Calculated properties

According to optB88-vdW on rev-vdW-DF2 geometries, an ordered monolayer of the thiol C6H5F9S (R-SH → RS* + ½ H2, R = 1H,1H,2H,2H-perfluorohexyl) on clean Ta(110) single-crystal surface (remark: not checked against measurements; a small difference, which magnifies errors) has a reaction energy per added molecule (on going from 2.61 to 3.26 per nm², negative if favourable) of -3.8 eV and a reaction energy per added molecule (on going from 3.26 to 3.72 per nm², negative if favourable) of -2.3 eV.

According to r²SCAN+rVV10, the etch step (*Ge)GeH(OH)2 → *GeH + Ge(OH)2(g) (Ge(OH)2 leaving) on hydrogen-terminated germanium (111) with one Ge-H bond per top-layer atom (1.25 nm² surface cell) has a Ge-H distance at the transition state (a bond that the reaction forms) of 1.92 Å, a Ge-H distance at the transition state (a bond that the reaction breaks) of 1.77 Å, a Ge-Ge distance at the transition state (a bond that the reaction breaks) of 2.51 Å and a lower bound on the transition state's imaginary frequency of 296 cm-1.

At the hybrid DFT (HSE06) level, Co_Y in cubic yttrium(III) oxide [Ia-3, No. 206] (on Y bonded to 6 O at 2.28 Å on average, magnetization 4 μB per cell at charge 0 and 3 μB per cell at charge -1) shows a mass-weighted displacement ΔQ between the charge states (0/-1) of 1.93 amu^½ Å and a largest displacement of an atom between the charge states (0/-1) of 0.25 Å.

According to RPBE, Ta3B4 [Immm] (remark: not checked against measurements) has a product ρλ of resistivity and mean free path (constant mean free path, along a) of 9.03 ×10⁻¹⁶ Ω m², a product ρλ of resistivity and mean free path (constant mean free path, along b) of 11.0 ×10⁻¹⁶ Ω m², a product ρλ of resistivity and mean free path (constant mean free path, along c) of 12.7 ×10⁻¹⁶ Ω m² and a product ρλ of resistivity and mean free path (constant mean free path, averaged over directions) of 10.7 ×10⁻¹⁶ Ω m².

At the r²SCAN+rVV10 level, wurtzite GaN with 8.33% Sr and 8.33% Si on the cation sublattice (stress-free, Ga40Sr4Si4N48 SQS supercell, one configuration) shows a mean bond length of N of 1.929 Å.

According to HSE06 on r²SCAN geometries, an O atom (bonded to 2 In and 1 Zn; to 3 In and 1 Zn without the defect; 3.95 Å from the defect) at an O vacancy with one H 2.0 Å away (charge -1; as H on metal; the missing O was bonded to 3 In and 1 Zn; the metals nearest to the vacant site are Zn at 1.5 Å, In at 2.0 Å, In at 2.3 Å, In at 2.8 Å and In at 3.0 Å) in indium zinc oxide (amorphous, 1 In per 1 Zn) (remark: such values missed their lab check; a learned potential made the glass; it may ionize in a larger cell; metals trap two of the electrons, and in HSE06 such forms are almost never as stable as charge +1) has a quadrupole coupling C_Q of ¹⁷O of 5.08 MHz.

According to r²SCAN+rVV10, a shorted capacitor of wurtzite Al0.86B0.14N (0001) between N-ended MoN(0001) electrodes (8 cation planes thick, ordered alloy with zigzag chains of the rarer cation, NiAs-type MoN strained to fit the film, abrupt single-domain model, planes counted from the interface that the polarization points away from) (remark: not checked against measurements; the electrode is strained by up to 6.4%; an electrode reconstructed) has an out-of-plane polar cation-anion offset in cation plane 1 of 0.40 Å, an out-of-plane polar cation-anion offset in cation plane 2 of 0.51 Å, an out-of-plane polar cation-anion offset in cation plane 3 of 0.53 Å, an out-of-plane polar cation-anion offset in cation plane 4 of 0.53 Å, an out-of-plane polar cation-anion offset in cation plane 5 of 0.53 Å and an out-of-plane polar cation-anion offset in cation plane 6 of 0.54 Å.

At the rev-vdW-DF2 level, the reaction Rh(EtCp)(chd)* + H* → Rh(chd)* + EtCpH* on Rh(100) (EtCpH: 1-ethylcyclopentadiene, chd: 1,3-cyclohexadiene) (remark: this method puts whole depositions too far uphill) shows a reaction energy (each species adsorbed separately) of -2.09 eV.

At the r²SCAN on HSE06 geometries level, As_Ga in monoclinic gallia (charge +1, spin 1/2, on the Ga site with 4 O at a mean 1.84 Å, about Cs symmetry, nucleus: Ga with 6 O at 1.91 to 2.10 Å, 3.52 Å from the atom with the most spin, mean of 2 alike) (remark: this charge is never the stable one; the isotropic part lacks core polarization; in a test radical the isotropic part was over 25% off the all-electron value) shows an isotropic ⁶⁹Ga hyperfine coupling a of 33.6 MHz and an axial ⁶⁹Ga hyperfine coupling b (A∥ = a + 2b) of 2.40 MHz.

According to r²SCAN+rVV10, the band of the torsion of CH3 bonded to Si (mixed with the skeletal bend at OH bonded to two Al; skeletal bend at Al bonded to six O; 4 modes per cell) at the reacting site before the step O-SiMe3* + Al2Me6 → O-Al2Me5* + SiMe4 (earlier: SiMe3(NMe2) binds at O-H and loses NMe2 as HNMe2) on hydroxylated α-Al2O3(0001), with 15.3 bridging OH per nm² (1.4 nm² cell) (remark: such values missed their lab check in r2SCAN+rVV10; less sure, as it couples to atoms that were held) has a harmonic wavenumber of the band's lowest mode of 321 cm-1, a harmonic wavenumber of the band's highest mode of 355 cm-1, a harmonic wavenumber (as seen by a field normal to the surface) of 330 cm-1 and a harmonic wavenumber (as seen by a field parallel to the surface) of 346 cm-1.

At the DFT (LDA) level, polar orthorhombic HfO2 (space group Pca2_1) with 6.25% of the cations replaced by Y and 3.12% of the anions replaced by H (at zero stress, one Hf30Y2O62H2 SQS realization, spatially uniform switching, roles of polar and spacer layers exchanged) (remark: not checked against measurements) shows an energy of the reversed state relative to the start, with the dopants left in place of 25.3 meV per formula unit and a spontaneous polarization (half the charge switched along c) of 53.9 μC/cm².

According to DFT (PBEsol), a CaTiO3-based perovskite alloy with 1 Bi on the Ca sublattice and 1 Sc on the Ti sublattice per 8 formula units (1 SQS cell, stress = 0) (remark: not checked against measurements; the perovskite cell's tilts and polarity may come from its cation order) has an energy relative to 0.875 perovskite CaTiO3 + 0.125 perovskite BiScO3 of 49.2 meV per formula unit.